{"compound": "PdAg3Cu2Sn2", "space_group": "Pm", "method": "PET-OMat-S (machine-learned potential)", "Hill-averaged shear modulus GH [GPa]": 25.81, "Hill Young's modulus EH [GPa]": 70.88}